| Compound | Case | Method | Remark | Result |
|---|---|---|---|---|
| a-InGaZnO₄ obtained at a quenching rate of 3 K ps⁻¹ | O atom (bonded to 1 Ga and 2 Zn; 3.63 Å from the defect) at an O vacancy holding two H (charge +2; as one H on metal and a hydroxyl; the missing O was bonded to 3 In and 1 Zn; nearest metals In at 2.1 Å, In at 2.1 Å, In at 2.6 Å, Zn at 2.7 Å and Ga at 3.2 Å) | r²SCAN | not checked against measurements; a learned potential made the glass; without the cell's charged background, about 0.2 eV higher per unit of positive charge; with the core hole its sign may differ | O 1s XPS binding energy shift (initial-state approximation) referenced to the mean of all O sites in the defect-free film -0.23 eV; O 1s binding energy shift in the initial-state approximation, relative to the same atom without the defect 0.07 eV |
| hydroxylated (0001) surface of wurtzite ZnO with 5.6 bridging OH groups per nm² | reaction O-H* + SiMe3(NMe2) → O-SiMe3* + HNMe2 (SiMe3(NMe2) = (dimethylamino)trimethylsilane), A = 1.08 nm² per cell | optB88-vdW//r2SCAN+rVV10 | r2SCAN+rVV10 missed its lab check on barriers; a lower path may exist; includes a rearrangement of the surface; the polar slab has an unscreened field | activation barrier relative to the adsorbed state 0.92 eV |
| H_i in a-Ga-Zn-O (Ga:Zn = 1:2) | site mean | HSE06 (relaxed in HSE06) | a learned potential made the glass; not checked against measurements | Em,min for one proton hop to another O, q = +1 0.62 eV |
| shorted FeCAP made of (001)-oriented Pca21 Hf₀.₅Zr₀.₅O₂ and Ir(110) electrodes | 8 cation planes thick, ordered alloy, fcc Ir strained to fit the film, abrupt single-domain model, polarization counted from cubic fluorite, polarized from bottom to top, with one O moved from the film's outermost layer into the electrode at the top interface, one per 79 Å², neutral cell | LDA on r2SCAN+rVV10 geometries | not checked against measurements; an electrode reconstructed; the defect is spread over several sites; an unfinished lab check has two electrodes in the wrong order | energy cost of moving the O atom from the film into the electrode 5.13 eV |
| Al(CH3CH(CH2)CH3)(Me-amd) adsorbed on Al/Rh-terminated RhAl(110) | Me-amd: N,N'-dimethylacetamidinate | rev-vdW-DF2 | - | maximum C–N bond distance in the adsorbate 1.47 Å |
| gas-phase electron-impact dissociative ionization e + SeHBr → SeBr⁺ + H + 2e | - | CCSD(T)//ωB97X-D3(BJ) | not checked against measurements | 0 K thermochemical threshold energy 12.11 eV |
| non-crystalline Ta₂O₅ with 4.7 surface OH groups per square nanometer | reaction MoOF4 → MoOF3* + F*, A = 1.27 nm² per cell | HSE06-D3(BJ)//r2SCAN+rVV10 | not checked against measurements; one patch of a glass that a learned potential made; the slab has a lower form | E(adsorbed products) − E(separated reactants) -1.13 eV |
| α-cristobalite SiO₂(101) surface with 4.9 single silanol groups per nm² | N atom (in C6H18HfN3; bonded to 2 H and Hf; accepting an H bond from O) of the adsorbed product of the step O-Hf(NEtMe)3* + NH3 → O-Hf(NH2)(NEtMe)2* + HNEtMe (earlier: Hf(NEtMe)4 binds at O-H and loses NEtMe as HNEtMe), surface coverage 0.61 nm⁻² | r2SCAN ΔSCF on r2SCAN+rVV10 geometries | not checked against measurements; the product may have lower forms | nitrogen 1s core-electron binding energy shift (ΔCEBE) from N bonded to 3 H in gaseous NH₃ -2.08 eV; initial-state contribution to the nitrogen 1s chemical shift from nitrogen with 3 bonded hydrogen neighbours in NH₃ vapour 0.16 eV; N 1s core-level shift minus its initial-state part, relative to N bonded to 3 H in gas-phase NH₃ -2.24 eV |
| w-ZnO:Mg with Mg at 33.3% of cation sites | σ = 0, single SQS configuration, Zn₃₂Mg₁₆O₄₈ | PBEsol | not checked against measurements | open-circuit longitudinal sound velocity along the c axis 6.70 km/s |
| SiBr3 adsorbed on Si-terminated NbSi2(10-12) | - | rev-vdW-DF2 | this method missed its lab check; some starts fell apart, so it may be short-lived | E_form (ref. HBr(g), SiH₄(g), H₂(g)) -3.48 eV |
| a free-standing (001) film of 8 cation layers cut from tetragonal (P42/nmc) HfO2 | indexed on a 3.6 × 3.6 × 5.2 Å cell, bare | one-shot HSE06 on r2SCAN+rVV10 orbitals and geometries | not checked against measurements; the k-mesh can miss a band edge | ionisation energy (mean of both faces) 8.46 eV; electron affinity E_vac − EC (avg. of both sides) 2.98 eV; calculated band gap (counting any surface states) 5.48 eV |
| partially Cl-substituted Si(110):H (one H per top Si atom, 2.4 H nm⁻² exchanged for Cl) | reaction H(surface) + HCl(g) → Cl(surface) + H2(g), surface area of 1.25 nm² per cell | HSE06//r2SCAN+rVV10 | r2SCAN+rVV10 missed its lab check on metals | coverage-averaged reaction energy, 0 → this coverage -0.61 eV; coverage-averaged reaction energy, 0.8 nm⁻² → this coverage -0.60 eV |
| amorphous In-Zn-O with In:Zn = 1:3 | O atom (bonded to 2 In and 2 Zn; 3.96 Å from the defect) at an O vacancy (charge 0; the missing O was bonded to 2 In and 2 Zn; nearest metals In at 1.7 Å, Zn at 2.3 Å, In at 2.5 Å, Zn at 2.6 Å and Zn at 3.1 Å) | r²SCAN | such values missed their lab check; a learned potential made the glass; it may ionize in a larger cell; includes a lasting rearrangement of the glass | ¹⁷O quadrupole coupling C_Q (eQV_zz/h) -2.24 MHz; quadrupole asymmetry parameter η 0.32 |
| the gas-phase dissociative electron attachment e⁻ + IrCp(C2H4)2 → IrCp(C2H4)⁻ + C2H4 | - | r2SCAN-D4//ωB97X-D3(BJ) | not checked against measurements | 0 K thermochemical threshold energy 1.28 eV |
| amorphous In-Ga-Zn oxide (In:Ga:Zn = 1:1:4) | Zn atom (bonded to 4 O; 3.80 Å from the defect) at an O vacancy holding one H (charge -1; as H on metal; the missing O was bonded to 1 Ga and 3 Zn; nearest metals Ga at 1.7 Å, Zn at 2.0 Å, Zn at 2.5 Å, Zn at 2.6 Å and Zn at 3.3 Å) | HSE06 on r2SCAN geometries | such values missed their lab check; a learned potential made the glass; it may ionize in a larger cell; metals trap two of the electrons, and in HSE06 such forms are almost never as stable as charge +1; includes a lasting rearrangement of the glass | ⁶⁷Zn C_Q 18.6 MHz |
| Ga–N bond cleavage in Ga(OH)₂(H₂O)-NHGa(OH)₂(H₂O) (a cluster model of GaN) by Cl⁻ in aqueous solution | 3 additional explicit water molecules, 1 M etchant, pathway in which the metal first binds the incoming group | ωB97M-V/C-PCM//B3LYP-D4 | this method missed its lab check; in ωB97M-V/SMD it lies below a neighboring minimum, so is no barrier from that side; includes the metal's uptake of water; the metal may hold too few waters; forms with a further bridge, which can be much lower, were left out | ΔG‡(TS1) vs. separated reactants (Ga–Cl formation + H transfer, 25 °C) -3.5 kJ mol⁻¹ |
| bare Cu(111) surface | bis(ethylcyclopentadienyl)ruthenium adsorbed on a full inhibitor layer of ethanethiol (bound by EtSH → C2H5S* + ½ H2; 6.1 per nm²), less one molecule per cell,, 1.48 nm² surface unit cell, gas-phase pressure of 10 Pa | transition-state theory on r2SCAN+rVV10 | not checked against measurements; with estimated vibrations | log10(equilibrium coverage) of the molecularly adsorbed species at 250 °C, as a fraction of sites and with reactions neglected -7.6 |
| gold cluster (n = 3) on a bare alpha-phase Al₂O₃(0001) substrate | most favorable adsorption geometry found, cluster unreacted with the surface | r2SCAN+rVV10 | this method missed its lab check; the flat form isn't level | binding energy per atom relative to isolated adatoms (positive = bound) 1.14 eV; dissociation energy for loss of one atom as an isolated adatom 1.27 eV; E/atom above the bulk metal 1.46 eV; per-atom atomization energy of the supported cluster, to free atoms and the bare surface 2.36 eV |
| TaC/GaN/TaC stack in short circuit ((0001)-oriented wurtzite film, C-terminated (111) electrodes) | single-domain model, film thickness of 8 cation planes, TaC (rock salt) epitaxially strained to the film | r2SCAN+rVV10 | not checked against measurements | lower principal misfit strain in the electrode fitted to the film (+ tensile, − compressive) 1.0 %; principal strain ε_max of the electrode constrained to the film lattice (negative if compressive) 1.0 % |
| Ru(CH3C(O)CHC(CH2)O)(acac)2 adsorbed on Ru(0001) | acac: acetylacetonate | RPBE//rev-vdW-DF2 | the same calculation in rev-vdW-DF2 missed its lab check; close to its periodic image, so may depend on the cell's size | E_form using solid Ru and CH₄, H₂O and H₂ gases as references 21.06 eV |
| bare TiN(111), ending in Ti | surface area of 0.93 nm² per cell | rev-vdW-DF2//r2SCAN+rVV10 | its electronic state is in doubt | work function 4.70 eV |
| w-AlN:B with B at 16.7% of cation sites | (0001) film, in-plane biaxial strain +1%, a single quasi-random Al₄₀B₈N₄₈ configuration, best (lowest) unconstrained path found for reversing P in 48 f.u. | r2SCAN+rVV10 | not checked against measurements | transition-state energy for polarization switching, relative to the initial polar state 77.4 meV per formula unit |
| clean (110) face of TiO₂ in the rutile structure | C atom (in C3H9Si; bonded to 3 H and Si; C-Si 1.87 Å) of the adsorbed product of the step SiMe3(NMe2) → SiMe3* + NMe2*, surface coverage 0.87 nm⁻² | r2SCAN ΔSCF on r2SCAN+rVV10 geometries | not checked against measurements; the product may have lower forms | C 1s core-electron binding energy (CEBE) relative to that of C with 3 H and one Si as bonded neighbours in the free Me3SiNMe2 molecule 0.08 eV; initial-state contribution to ΔEB(C 1s), referenced to the C site with one Si and 3 H neighbors in (CH3)3SiN(CH3)2(g) 1.35 eV; screening part of the carbon 1s core-level shift measured from C with 3 H and one Si as bonded neighbours in SiMe3(NMe2) vapour -1.27 eV |
| bare W(110) surface | reaction MoCl5 → MoCl4* + Cl* at a full inhibitor layer of dichlorodimethylsilane (bound by SiMe2Cl2 → SiC2H6* + 2 Cl*; 2.0 per nm²), 1.48 nm² surface unit cell, gas-phase pressure of 10 Pa | transition-state theory on optB88-vdW//r2SCAN+rVV10 | not checked against measurements; an unconfirmed saddle; the inhibitors move aside, over an unknown barrier; with estimated vibrations | log10 of the site-normalised net rate (s⁻¹) at 250 °C, parallel reactions not considered 4.1; log10 of the site-normalised net rate (s⁻¹) at 400 °C, parallel reactions not considered 4.1; log10 of the site-normalised net rate (s⁻¹) at 550 °C, parallel reactions not considered 4.0 |
| amorphous phase of In-Ga-Zn-O with 10:1:1 cation stoichiometry | O atom (bonded to 3 In and 1 Zn; 3.81 Å from the defect) at an O vacancy holding two H (charge +2; as one H on metal and a hydroxyl; the missing O was bonded to 3 In; nearest metals In at 1.8 Å, In at 2.3 Å, In at 2.3 Å, In at 3.2 Å and In at 3.6 Å) | r²SCAN | such values missed their lab check; a learned potential made the glass | ¹⁷O quadrupole coupling C_Q (eQV_zz/h) 1.99 MHz; quadrupole asymmetry parameter η 0.82 |
| amorphous phase of In-Ga-Zn-O with 5:1:3 cation stoichiometry | O atom (bonded to 2 In and 1 Zn at 2.05 to 2.16 Å), sample 1, generated by quenching, no defect introduced | HSE06 on r2SCAN geometries | such values missed their lab check; a learned potential made the glass; the sign means little, as η is near 1 | ¹⁷O quadrupole coupling C_Q (eQV_zz/h) 4.19 MHz |
| layered hexagonal (held flat) ZnO with Mg on 66.7% of the cation sites | clamped to the wurtzite phase's (0001) plane at 0% biaxial strain, one quasi-random Mg32Zn16O48 cell | r²SCAN | not checked against measurements | energy relative to the wurtzite film 144.3 meV per formula unit |
| single gas-phase pair of neutral Ar and Tl atoms | lowest-energy state found, zero impact parameter, as a function of c.m. collision energy | scalar-relativistic r2SCAN | not checked against measurements; lacks spin-orbit coupling, which matters here | r_min(E = 1 eV) 2.425 Å; r_min(E = 3 eV) 2.122 Å; r_min(E = 10 eV) 1.776 Å; r_min(E = 30 eV) 1.464 Å; r_min(E = 100 eV) 1.138 Å |
| cubic gallium arsenide | chlorine replacing arsenic, lowest-energy configuration for each charge state | r²SCAN | - | algebraically smallest eigenvalue of Pij, the elastic dipole tensor, in the 0 charge state (positive if the crystal expands) -8.4 eV; middle principal value of the elastic dipole tensor Pij at q = 0 (positive = expands the crystal) 3.0 eV; P1 in the 0 charge state (elastic dipole principal values ordered P1 ≥ P2 ≥ P3, positive for dilatation of the crystal) 8.3 eV |
| gas-phase reaction ZrCp(NMe2)3 + NH3 → ZrCp(NH2)(NMe2)2 + HNMe2 | - | CCSD(T)//PBE0-D3(BJ) | not checked against measurements | ΔH_298K for the reaction 5.0 kJ mol⁻¹ |
| amorphous In-Ga-O with In:Ga = 3:1 | O atom (of a hydroxyl; neighbours In at 2.19 Å (which has 6 O), In at 2.29 Å (6 O), In at 2.33 Å (6 O); H at 0.992 Å; 0.99 Å from the defect) at interstitial H (charge +1; as a hydroxyl; nearest metals In at 2.7 Å, In at 2.8 Å, In at 2.8 Å, In at 3.0 Å and In at 3.0 Å) | r²SCAN | not checked against measurements; a learned potential made the glass; includes a lasting rearrangement of the glass; without the cell's charged background, about 0.2 eV higher per unit of positive charge; with the core hole its sign may differ | O 1s XPS binding energy shift (initial-state approximation) referenced to the mean of all O sites in the defect-free film 0.56 eV; O 1s binding energy shift in the initial-state approximation, relative to the same atom without the defect 0.58 eV |
| baddeleyite (zirconia) | copper replacing zirconium, charge 0, spin 1/2, about C1 symmetry, nucleus: Zr with 7 O at 2.04 to 2.27 Å, 4.74 Å from the atom with the most spin | DD-PBE0 on HSE06 geometries | - | spin-up minus spin-down electron count in the atom's Voronoi cell 0.001 electrons |